Ag5In2 in C2/c | r2SCAN meta-GGA | heat of formation: 0.0 eV atom⁻¹
Tl2AgCaCl5 in Cmc21 | r2SCAN+rVV10 | heat of formation: -1.6 eV atom⁻¹
VICl in C2/m | r2SCAN+U+rVV10 | heat of formation: -1.2 eV atom⁻¹
Zr3Rh2PdZn2Al in Amm2 | r2SCAN meta-GGA | heat of formation: -0.8 eV atom⁻¹
ErPdAl in Pnma | r2SCAN meta-GGA | heat of formation: -0.9 eV atom⁻¹
Ti3TaO8 in P1 | r2SCAN+U | heat of formation: -3.3 eV atom⁻¹
Ac2CdCl8 in C2/m | r2SCAN+rVV10 | heat of formation: -2.5 eV atom⁻¹
C6H17NO2P2 in P-1 | r2SCAN+rVV10 | heat of formation: -0.4 eV atom⁻¹
Yb3Rh4Ge13 in Pm-3n | r2SCAN meta-GGA | heat of formation: -0.5 eV atom⁻¹
Tl3InSe2 in C2/m | r2SCAN+rVV10 | heat of formation: -0.4 eV atom⁻¹
YHf3F15 in P-1 | r2SCAN meta-GGA | heat of formation: -4.2 eV atom⁻¹
Ca5Au2Ge2 in Cmce | r2SCAN meta-GGA | heat of formation: -0.7 eV atom⁻¹